Simulation summary

Al₂CuISe₃ (Cm) by r²SCAN with spin–orbit coupling -> r2SCAN gap with the coupling 1.65 eV
CoNi₂Zr (P4/mmm) by DFT-r2SCAN -> mean Bader charge (Zr) 1.54 e, mean Bader charge (Co) -0.44 e, mean Bader charge (Ni) -0.55 e
Cs₂F₆LiNi (C2/m) by r²SCAN+U -> mean electron mass 35.00 m_e
CeSe₆U₂ (C2/m) by r²SCAN+rVV10 -> sizes of spin moments (with spin-orbit coupling, Ce) 0.71 μB, sizes of spin moments (with spin-orbit coupling, U) 1.64 μB
Ca2LaSn (P4/mmm) by DFT-r2SCAN -> states at Fermi level with spin-orbit coupling 0.54 per eV per atom
Bi₂Sc₃Zr (P4̄m2) by DFT-r2SCAN -> energy of formation -0.6 eV/atom
AgAuCl₄ (silver tetrachloroaurate) (C2/c) by DFT-HSE06 -> calculated band gap 1.8 eV
BaAl2Si2 (P-3m1) by DFT-r2SCAN -> colour CIELAB (L*) 70, colour CIELAB (a*) -1, colour CIELAB (b*) -7, colour CIELAB (C*) 8
At₃Cs₂K (P3̄m1) by r²SCAN+rVV10 shifted to the HSE06 gap -> refractive index at 589 nm (across c) 1.84, refractive index at 589 nm (along c) 1.85
Ag₃Cu₂F₇ (I4/mmm) by DFT-r2SCAN -> shear modulus 10.9 GPa, Young's modulus 31.3 GPa, Poisson ratio 0.44, density 6.20 g/cm³, hydrostatic bulk modulus 80.7 GPa, universal anisotropy index 1.7
Cu₃Ga₈Zn₂ (P2/m) by DFT-r2SCAN -> electrons per atom (filled shells, Cu 3d) 9.7, band centre from the Fermi level (filled shells, Cu 3d) -3.81 eV, electrons per atom (filled shells, Zn 3d) 9.9, band centre from the Fermi level (filled shells, Zn 3d) -7.96 eV, electrons per atom (filled shells, Ga 4s) 1.2, band centre from the Fermi level (filled shells, Ga 4s) -6.39 eV
HfFe6Al6 (Immm) by DFT-r2SCAN (remark: metallic, and in good metals electrons carry most of the heat) -> bulk over shear modulus 1.35, longitudinal sound speed 6.44 km/s, transverse sound speed 3.93 km/s, mean sound speed 4.34 km/s, Debye temperature 542 K, minimum lattice thermal conductivity 1.4 W/(m K)
AsCoP (P2₁) by r²SCAN shifted to the HSE06 gap -> calculated onset above band gap 0.40 eV, onset of direct absorption at 10 per μm 1.16 eV, direct absorption at 589 nm 34 per μm, efficiency of an ideal solar cell 0.5 μm thick by direct absorption 10.9 %
CoFeO₆Sr₂ (Cmmm) by r²SCAN+U -> width of hyperbolic range 0.00 eV, mean interband ε2 from 800 to 2500 nm 9.0
MnO₄Sn (I4̄m2), Mössbauer signal from 119Sn nuclei by DFT-r2SCAN -> isomer shift against CaSnO3 or SnO2 (Sn) 0.07 mm/s, quadrupole splitting (Sn) -0.11 mm/s, field gradient Vzz (Sn) 1.33 ×10²¹ V/m², field gradient's asymmetry (Sn) 0.00
AgB₂O₆Zr (C2/c) by DFT-HSE06 -> sizes of the largest moments within atomic spheres (Ag) 0.48 μB
AgLaSe₂ (P2₁2₁2₁) by r²SCAN+rVV10 shifted to the HSE06 gap -> calculated onset above band gap 0.31 eV, onset of direct absorption at 10 per μm 3.01 eV, direct absorption at 589 nm 0.00 per μm, efficiency of an ideal solar cell 0.5 μm thick by direct absorption 8.8 %
RhV₁₁ (Immm) by DFT-r2SCAN -> states at the Fermi level 1.13 per eV per atom
NiGa2S4 (P-3m1) by r²SCAN+rVV10 -> electrons per atom (filled shells, Ni 3d) 8.5, band centre from the valence band top (filled shells, Ni 3d) -2.59 eV, electrons per atom (filled shells, Ga 4s) 1.0, band centre from the valence band top (filled shells, Ga 4s) -8.90 eV, electrons per atom (filled shells, Ga 4p) 1.7, electrons per atom (filled shells, S 3p) 4.6
LaSc4S6 (Cmcm) by DFT-r2SCAN -> electrons per atom (filled shells, La 5d) 1.8, electrons per atom (filled shells, La 4f) 0.2, band centre from the Fermi level (filled shells, La 4f) -3.10 eV, electrons per atom (filled shells, Sc 3d) 1.9, electrons per atom (filled shells, S 3p) 4.7, band centre from the Fermi level (filled shells, S 3p) -4.82 eV
CuF₆HgK₂ (I4/m) by DFT-HSE06 -> calculated least direct gap 3.70 eV, calculated band gap with spin-orbit coupling 3.65 eV
C₂₆H₄₀P₂ (P1̄) by DFT-HSE06 -> calculated band gap 4.5 eV
As₄FrIO₆ (P6/mmm) by r²SCAN+rVV10 -> volume 20 Å³/atom
MoO₈PaY₂ (Cmmm) by DFT-HSE06 -> calculated least direct gap 2.27 eV